Calculated properties

AlInN₂ (No. 156), uniaxially strained by -1.5% along [0001]
functional: HSE06@PBE
computed minimum direct band gap: 2.204 eV
experiment: Al0.5In0.5N (alloy, wurtzite, P63mc): optical gap = 2.56 eV (film, sputtered on sapphire, degenerate n-type 10^20-10^21 cm-3, Burstein-Moss shifted)

magnesium monoxide (MgO) (No. 225), +2.4% biaxial strain in (111), no Poisson relaxation
functional: PW91
computed minimum direct band gap: 3.987 eV
experiment: unstrained MgO (Fm-3m): band gap = 7.8 eV (direct)